{"formula": "ZnGa₂SiSb₄", "sg": "I-42m", "case": "temperature: 600, bands: hse06, carriers: electrons, doping: 19", "xc": "strained cells' stresses (r2SCAN+rVV10)", "longitudinal modulus, as AMSET was given it [GPa]": 104}